First-principles data

monoclinic LiSr2SiO4F in P2_1/m, Zn-on-Li substitution (ZnLi), 1 in every 4 substituted by HSE06 => substitution energy E_sub 4.26 eV
monoclinic ordered CdS0.6Se0.4 in Cm, As-on-S substitution (AsS) (site 1 of 2), 1 in every 9 substituted by r²SCAN+rVV10 => substitution energy E_sub 2.58 eV
orthorhombic MgB4 in Pnma, Lu-on-Mg substitution (LuMg), 1 in every 8 substituted by r2SCAN => substitution energy E_sub -0.62 eV
monoclinic Sr3Ag9In2 in C2/m, Ca-on-Sr substitution (CaSr) (18-fold site), 1 in every 6 substituted by r2SCAN => substitution energy E_sub 0.32 eV
tetragonal CrPd12Sn3 in P4/mmm, Zn-on-Sn substitution (ZnSn) (site 1 of 2), 1 in every 6 substituted by r²SCAN+rVV10 (remark: doubtful: it includes the strain energy of another functional's geometry) => substitution energy E_sub 0.79 eV
hexagonal BaPt4In6 in P-6m2, Pb-on-In substitution (PbIn) (12-fold site), 1 in every 18 substituted by r²SCAN+SOC (remark: doubtful: it includes the strain energy of another functional's geometry) => substitution energy E_sub 0.65 eV
orthorhombic Mg2CuGa8 in Cmmm, Al-on-Ga substitution (AlGa) (site 2 of 3), 1 in every 24 substituted by MACE-MPA-0 (machine-learned potential) (remark: doubtful) => substitution energy E_sub 0.11 eV
Y4ZnSe3 in I4/mmm, S substituting for Se (site 1 of 2), 1 in 12 by HSE06 => substitution energy E_sub -0.32 eV
rhombohedral AcRhH6 in R-3m, Co-on-Rh substitution (CoRh), 1 in every 4 substituted by r²SCAN+rVV10 => substitution energy E_sub 0.64 eV
trigonal Cu2Al3 in P-3m1, Ir-on-Cu substitution (IrCu), 1 in every 12 substituted by PBEsol (remark: doubtful) => substitution energy E_sub -2.33 eV
Zr5In2Sn in I4/mcm, Pb substituting for In, 1 in 8 by PBEsol => substitution energy E_sub -0.12 eV
tetragonal Pt4GaSi in P4/mmm, Cu-on-Ga substitution (CuGa), 1 in every 4 substituted by HSE06 => substitution energy E_sub 2.10 eV
monoclinic LuSbI6 in C2, Br-on-I substitution (BrI) (site 3 of 3), 1 in every 24 substituted by HSE06+D3(BJ) => substitution energy E_sub -0.30 eV
HfRuGa5 in P4/mmm, W substituting for Hf, 1 in 4 by r²SCAN+SOC => substitution energy E_sub 2.94 eV
wurtzite GaAs in P63mc, In substituting for Ga, 1 in 18 by PBEsol => substitution energy E_sub 0.38 eV
hexagonal HfZrNbN3 in P-6m2, Sn-on-Hf substitution (SnHf), 1 in every 8 substituted by r²SCAN+SOC (remark: doubtful: it includes the strain energy of another functional's geometry) => substitution energy E_sub 6.37 eV
monoclinic Sc6GaN7 in C2/m, C-on-N substitution (CN) (site 4 of 4), 1 in every 21 substituted by PBEsol => substitution energy E_sub 4.11 eV
trigonal W2Mo4C5Si in P3m1, Sb-on-Si substitution (SbSi), 1 in every 4 substituted by rev-vdW-DF2 (remark: doubtful: it includes the strain energy of another functional's geometry) => substitution energy E_sub 3.01 eV
monoclinic Au7AgSn2Sb2 in C2/m, Ge-on-Sn substitution (GeSn), 1 in every 8 substituted by MACE-MPA-0 (machine-learned potential) => substitution energy E_sub 0.31 eV
triclinic MgBi4O8 in P-1, F-on-O substitution (FO) (next to 3 Bi), 1 in every 16 substituted by PBEsol => substitution energy E_sub -1.57 eV
Sc4Hf3TaN8 in R-3m, S substituting for N (next to 3 Hf and 3 Sc), 1 in 16 by MACE-MPA-0 (machine-learned potential) => substitution energy E_sub 2.24 eV
cubic BaZrO3 in Pm-3m, Ca substituting for Ba, 1 in 7 by vdW-DF-cx (remark: doubtful: it includes the strain energy of another functional's geometry) => substitution energy E_sub 0.90 eV
cubic MgZrRhIn in F-43m, Ta-on-Zr substitution (TaZr), 1 in every 16 substituted by LDA (remark: doubtful: it includes the strain energy of another functional's geometry) => substitution energy E_sub 1.51 eV
cubic Cr3Si in Pm-3n, Mn-on-Si substitution (MnSi), 1 in every 8 substituted by PET-OMat-S (machine-learned potential) => substitution energy E_sub 1.34 eV